First-principles data

Within PET-OMat-S+D3(BJ) (machine-learned potential), Ba3Ga2WO9 (space group P-3m1, #164) is found to have an elastic stiffness coefficient c44 of 50.42 GPa, a polycrystalline Poisson's ratio ν (Hill average) of 0.313, an aggregate compressional wave velocity V_P of 5.352 km s⁻¹, a v_t (polycrystal) of 2.793 km s⁻¹ and a Debye temperature from elastic constants of 393.0 K.
Ta2Nb3C2N3 (space group P-6m2, #187) was studied in HSE06, where its calculated band gap equals 0.0 eV.
Co7Al (space group Fm-3m, #225) (+0.75% uniaxial strain along [001]) was studied in r2SCAN, where its mass per unit volume equals 8.200 g/cm^3, its mean NN distance equals 2.497 Å, its shortest Al–X distance (X in the first shell) equals 2.497 Å, its maximum first-shell Al–neighbour separation r_max equals 2.510 Å and its average strain perpendicular to the loading direction equals -0.337 %.
Within PBEsol, Cs2SnCl3I (space group I4mm, #107) is found to have an electron effective mass of 0.24 mₑ.
Ti5Ir (space group P4/mmm) was studied in HSE06, where its average volume per atom equals 16 A^3/atom.
SrTl2O2 (space group R-3m, #166) was studied in rev-vdW-DF2 (remark: doubtful: two programs disagree under rev-vdW-DF2), where its polycrystalline Poisson's ratio ν (Hill average) equals 0.272.
Within evGW@r2SCAN, ZnInGaS4 (space group I-4) is found to have a calculated band gap of 3.7 eV.
MgRuGa (space group Cmcm) was studied in r2SCAN, where its density of states within about 0.2 eV of the Fermi energy equals 0.413 states/eV per atom, its direction-averaged ω_p equals 3.756 eV and its bulk resistivity × MFP, directional mean equals 18.27 10⁻¹⁶ Ω m².
Within PBEsol, CaPtAgGe2 (space group I-4m2, #119) is found to have an average volume per atom of 19 A^3/atom.
LaCaCu2Ga2 (space group P-3m1, #164) (on the lattice of SrCaCu2Ga2) was studied in PBEsol, where its out-of-plane (c-axis) ρλ product equals 13.88 10⁻¹⁶ Ω m².
Ga2AlPSb2 (space group Imm2, #44) was studied in PBEsol (remark: without LO-TO splitting), where its top zone-centre optical mode equals 376 cm⁻¹.
HfCuNi3Zn (space group R3m, #160) was studied in r2SCAN, where its lowest zone-center optical phonon frequency (negative if imaginary) equals 81.45 cm⁻¹.
Within PET-MAD-S 1.6 (machine-learned potential), MgAgGaTe3 (space group Cm) is found to have an average volume per atom of 32 A^3/atom.
Within PBEsol, Ba2Mg2SiGe (space group Pmc21) is found to have a mass per unit volume of 4.352 g/cm^3, a mean NN distance of 3.008 Å, a lattice parameter a of 4.773 Å, a cell parameter along the b axis of 8.307 Å, a unit-cell parameter c of 8.159 Å and an average nearest-neighbor distance at the 16-coordinate Ba site of 3.667 Å.
Pd2Cu2Sn (space group I4mm, #107) was studied in PBEsol, where its density of states within about 0.2 eV of the Fermi energy equals 0.386 states/eV per atom, its elastic stiffness coefficient c11 equals 143.6 GPa, its elastic stiffness coefficient c12 equals 156.8 GPa, its elastic stiffness coefficient c13 equals 134.7 GPa, its elastic stiffness coefficient c33 equals 204.0 GPa and its elastic stiffness coefficient c44 equals 54.17 GPa.
Within PBEsol, Ba2PdSe (space group R-3m, #166) is found to have a Debye temperature from elastic constants of 183.2 K.
Fe8Co2SnGe (space group I4/mmm, #139) was studied in r2SCAN, where its heat of formation equals 0.1 eV per atom.
Within PET-OMat-S (machine-learned potential), CuAgCdSnS2Se2 (space group P1, #1) is found to have an average volume per atom of 25 A^3/atom.
Zr2CrN (space group P-3m1, #164) was studied in PET-OMat-S (machine-learned potential), where its heat of formation equals -0.6 eV per atom.
Within N12, AgAlSiS4 (space group I-4, #82) (+0.5% biaxial strain in the (001) plane) is found to have a calculated minimum direct energy gap of 3.431 eV.
RbBiSe2 (space group R-3m, #166) was studied in vdW-DF2, where its calculated minimum direct energy gap equals 1.210 eV.
Within HSEsol, D019 WCo3 (-3% uniaxial strain along [0001]) is found to have a calculated band gap of 0.0 eV.
Within LDA, LaMo2Ga2C (space group P4/mmm, #123) is found to have a density of states within about 0.2 eV of the Fermi energy of 0.470 states/eV per atom.
WZ indium arsenide (+1% uniaxial strain along [11-20]) was studied in GFN1-xTB (tight binding), where its lowest zone-center optical phonon frequency (negative if imaginary) equals 14.77 cm⁻¹.
Within HSE06, ScRhZn2 (space group I4/mmm, #139) (on the lattice of ScRhCu2) is found to have a calculated band gap of 0.0 eV.
Within vdW-DF2, Li2TiF6 (lithium hexafluorotitanate) (space group P-31m, #162) is found to have a lowest zone-center optical phonon frequency (negative if imaginary) of 175.2 cm⁻¹.
In3BP4 (space group R3m, #160) (on the lattice of Ga3BP4) was studied in HSE06 (remark: doubtful), where its calculated minimum direct energy gap equals 0.570 eV.
Within HSE06, Ga4GeAs2Se (space group I-42m, #121) is found to have a heat of formation of -0.4 eV per atom.
Within PBEsol, Ba4SiGeS4Se4 (space group Pm, #6) (+1.5% uniaxial strain along [010]) (remark: without LO-TO splitting) is found to have a top zone-centre optical mode of 508 cm⁻¹.
Pt2Au3 (space group R-3m, #166) was studied in r2SCAN (remark: without LO-TO splitting), where its top zone-centre optical mode equals 159 cm⁻¹.
Within PBEsol, MgZn6Se6Te (space group R3m, #160) is found to have an average volume per atom of 24 A^3/atom.
BeCu2GeTeSe3 (space group P1, #1) was studied in r2SCAN, where its mass per unit volume equals 5.523 g/cm^3, its mean NN distance equals 2.333 Å, its lattice parameter a equals 5.595 Å, its cell parameter along the b axis equals 5.632 Å, its unit-cell parameter c equals 6.730 Å and its average nearest-neighbor distance around Te (CN = 4) equals 2.524 Å.